DFT results

Formula & Case & Functional & Remark & Ru 3d5/2 core-level binding energy (CLBE, Fermi-level reference, aligned to one measured peak) [eV] & Ruthenium 3d5/2 core-electron binding energy shift (ΔCEBE) from the same level in the substrate [eV] & Ru 3d5/2 initial-state shift vs. the substrate line [eV] & Final-state component of the Ru 3d5/2 CLS (referenced to the substrate line) [eV] \\
\hline
Ru(0001) slab with an ordered (2×2) overlayer of O adatoms in threefold hcp positions (¼ monolayer) & surface Ru atom (bonded to 9 Ru, and to Cl of the adsorbate; 1.2 Å below the adsorbate-free surface's top heavy atom; one of 2 alike) beside intact adsorbed TaCl5, areal coverage of 0.99 per square nanometer & r²SCAN ΔSCF on r²SCAN+rVV10 geometries & its lab check passed, but had no case like this & 279.63 & -0.36 & -0.32 & -0.04 \\